Simulation summary

Formula & Symmetry & Theory & Remark & Result \\
\hline
Ni$_2$RuBe$_2$ & I4/mmm, no. 139 & r2SCAN & the magnetic order is undecided & largest atomic moment 0.70 μB; magnetisation 0.38 T; size of the spin polarisation at Fermi level 37 %; lead of parallel spins over the best other order 3 meV per magnetic atom \\
MgGa$_2$GeN$_4$ & I-42m, no. 121 & HSE06 & - & volume 11.5 Å³/atom \\